Simulation summary

[ωB97M-V//r2SCAN+rVV10 with a CCSD(T) cluster correction] amorphous SiO2 with an OH coverage of 4.1 nm⁻², etch step (*O)SiF3 + HCl(g) → *OH + SiClF3(g) (HCl breaking the last Si-O back bond; once the site has reacted with 2 HF), one Si at the site coordinated before the step to F at 1.57, 1.57 and 1.57 Å and O at 1.59 Å, 1.45 nm² simulation cell (remark: not checked against measurements; one patch of a glass that a learned potential made; one site of one small amorphous model; the surface is metastable, as it has a lower form): adsorption energy E_ads prior to reaction, with negative values for exothermic adsorption = -0.48 eV, energy change of reaction, separated reactants to products after desorption = 0.75 eV, final-state energy before desorption, relative to the separated reactants = 0.41 eV
[rev-vdW-DF2//r2SCAN+rVV10] Si0.5Ge0.5(100)(2×1) with one Cl per dimer atom, etch step Cl2(g) → Cl (held as an anion, near the surface but with no covalent bond to it) + Cl (on the site's own Si and its neighbour Ge), with the surface's Si-Ge parted (the first reaction of Cl2 near the Si-Ge back bond of (*Ge)(*GeCl)(*Si)SiCl), 1.22 nm² surface cell (remark: not checked against measurements; one random arrangement of the alloy): adsorption energy E_ads prior to reaction, with negative values for exothermic adsorption = -0.19 eV, energy of reaction, separated reactants to product = -0.27 eV
[ωB97M-V//r2SCAN+rVV10] H/Si(110), reaction Si3H8(g) + H* → SiH3* + Si2H6(g) (exchange with a surface group; the molecule's Si atom gives one of its own H atoms to the leaving group, and takes the surface's) at a surface Si atom, 1.25 nm² surface cell (remark: not checked against measurements): E_ads of the unreacted molecule (negative = bound) = -0.42 eV, energy change on going from the separated reactants to the separated products = -0.19 eV, product-complex energy relative to the separated reactants (products adsorbed, not yet desorbed) = -0.46 eV, energy needed to release the adsorbed product into the gas phase = 0.26 eV